DFT results

Calculations on Ga4 Sb2 Se1 Sn1 in I-42m, No. 121 with Boltzmann equation in r2SCAN+rVV10 yield an anisotropy factor κ_lat(max)/κ_lat(min) at T = 300 K from the BTE with the r2SCAN meta-GGA of 1.21, a lattice contribution to the thermal conductivity along the least conducting axis at 300 K, calculated by solving the BTE with the r²SCAN functional of 9.62 W/m-K, a r2SCAN+vdW average phonon linewidth-to-frequency ratio at 300 K of 0.8 % and a r2SCAN BTE lattice thermal conductivity at 300 K, averaged over x, y and z of 10.98 W/m-K.

With Boltzmann equation in r2SCAN, we obtain for Li4 O12 Ti5 in C2/c, No. 15 an anisotropy factor κ_lat(max)/κ_lat(min) at T = 300 K from the BTE with the r2SCAN meta-GGA of 1.55, a lowest directional κ_L at 300 K (r2SCAN) of 1.64 W/m-K, a r2SCAN Boltzmann-equation mean phonon linewidth relative to frequency at 300 K of 7.82 % and a r2SCAN BTE lattice thermal conductivity at 300 K, averaged over x, y and z of 2.09 W/m-K.

Calculations on Ag1 As1 In2 Te2 in I-4m2, No. 119 with Boltzmann equation in r2SCAN+rVV10 yield an anisotropy factor κ_lat(max)/κ_lat(min) at T = 300 K from the BTE with the r2SCAN meta-GGA of 1.88, a lattice contribution to the thermal conductivity along the least conducting axis at 300 K, calculated by solving the BTE with the r²SCAN functional of 1.22 W/m-K, a r2SCAN+vdW average phonon linewidth-to-frequency ratio at 300 K of 4.7 % and a r2SCAN BTE lattice thermal conductivity at 300 K, averaged over x, y and z of 1.95 W/m-K.

Calculations on InAl7Sb8 in F-43m with Boltzmann equation in r2SCAN+rVV10 yield an anisotropy factor κ_lat(max)/κ_lat(min) at T = 300 K from the BTE with the r2SCAN meta-GGA of 1.00, a lattice contribution to the thermal conductivity along the least conducting axis at 300 K, calculated by solving the BTE with the r²SCAN functional of 27.04 W/m-K, a r2SCAN Boltzmann-equation mean phonon linewidth relative to frequency at 300 K of 0.29 % and an average lattice thermal conductivity at 300 K (r2SCAN+rVV10) of 27.0 W/m-K.

With Boltzmann equation in r2SCAN+rVV10, we obtain for Al1 In1 N2 Ti4 in P-3m1, No. 164 (remark: without scattering by electrons; metallic, and in good metals electrons carry most of the heat; the lattice part leaves out scattering by electrons, so may be too high) an anisotropy factor κ_lat(max)/κ_lat(min) at T = 300 K from the BTE with the r2SCAN meta-GGA of 4.82, a lattice contribution to the thermal conductivity along the least conducting axis at 300 K, calculated by solving the BTE with the r²SCAN functional of 6.10 W/m-K and a r2SCAN BTE lattice thermal conductivity at 300 K, averaged over x, y and z of 21.64 W/m-K.

With Boltzmann equation in r2SCAN+rVV10, we obtain for Bi2 Ca1 O4 in C2/m, No. 12 an anisotropy factor κ_lat(max)/κ_lat(min) at T = 300 K from the BTE with the r2SCAN meta-GGA of 2.33, a lattice contribution to the thermal conductivity along the least conducting axis at 300 K, calculated by solving the BTE with the r²SCAN functional of 2.72 W/m-K, a r2SCAN+vdW average phonon linewidth-to-frequency ratio at 300 K of 3.3 % and a r2SCAN BTE lattice thermal conductivity at 300 K, averaged over x, y and z of 4.10 W/m-K.

With Boltzmann equation in r2SCAN, we obtain for Tb2C2Te in C2/c (remark: without scattering by electrons; metallic, and in good metals electrons carry most of the heat; the lattice part leaves out scattering by electrons, so may be too high) an anisotropy factor κ_lat(max)/κ_lat(min) at T = 300 K from the BTE with the r2SCAN meta-GGA of 1.56, a lattice contribution to the thermal conductivity along the least conducting axis at 300 K, calculated by solving the BTE with the r²SCAN functional of 1.87 W/m-K, a r2SCAN BTE lattice thermal conductivity at 300 K, averaged over x, y and z of 2.33 W/m-K and an average lattice thermal conductivity at 300 K for a grain size of 20 nm (r2SCAN) of 1.38 W/m-K.

Calculations on F3 Na1 Pd1 in P-1, No. 2 with Boltzmann equation in r2SCAN (remark: without scattering by spins) yield an anisotropy factor κ_lat(max)/κ_lat(min) at T = 300 K from the BTE with the r2SCAN meta-GGA of 1.74, a lattice contribution to the thermal conductivity along the least conducting axis at 300 K, calculated by solving the BTE with the r²SCAN functional of 1.24 W/m-K and an average lattice thermal conductivity at 300 K (r2SCAN) of 1.6 W/m-K.

With Boltzmann equation in r2SCAN, we obtain for In5SnSb3Te in P1 (remark: without scattering by electrons) an anisotropy factor κ_lat(max)/κ_lat(min) at T = 300 K from the BTE with the r2SCAN meta-GGA of 1.03, a lattice contribution to the thermal conductivity along the least conducting axis at 300 K, calculated by solving the BTE with the r²SCAN functional of 5.81 W/m-K and an average lattice thermal conductivity at 300 K (r2SCAN) of 5.9 W/m-K.

Calculations on CdGaSbTe in R3m with Boltzmann equation in r2SCAN yield an anisotropy factor κ_lat(max)/κ_lat(min) at T = 300 K from the BTE with the r2SCAN meta-GGA of 1.28, a lattice contribution to the thermal conductivity along the least conducting axis at 300 K, calculated by solving the BTE with the r²SCAN functional of 6.20 W/m-K, a mean phonon Γ/ω (r2SCAN, 300 K) of 1.1 % and a r2SCAN BTE lattice thermal conductivity at 300 K, averaged over x, y and z of 7.37 W/m-K.

Calculations on Al7 Ga1 P8 in F-43m, No. 216 with Boltzmann equation in r2SCAN+rVV10 yield an anisotropy factor κ_lat(max)/κ_lat(min) at T = 300 K from the BTE with the r2SCAN meta-GGA of 1.00, a lattice contribution to the thermal conductivity along the least conducting axis at 300 K, calculated by solving the BTE with the r²SCAN functional of 56.56 W/m-K, a r2SCAN Boltzmann-equation mean phonon linewidth relative to frequency at 300 K of 0.34 % and an average lattice thermal conductivity at 300 K (r2SCAN+rVV10) of 56.6 W/m-K.

Calculations on beta-PbO2 in P42/mnm with Boltzmann equation in r2SCAN (remark: without scattering by electrons) yield an anisotropy factor κ_lat(max)/κ_lat(min) at T = 300 K from the BTE with the r2SCAN meta-GGA of 1.24, a lattice contribution to the thermal conductivity along the least conducting axis at 300 K, calculated by solving the BTE with the r²SCAN functional of 11.78 W/m-K and an average lattice thermal conductivity at 300 K (r2SCAN) of 12.74 W/m-K.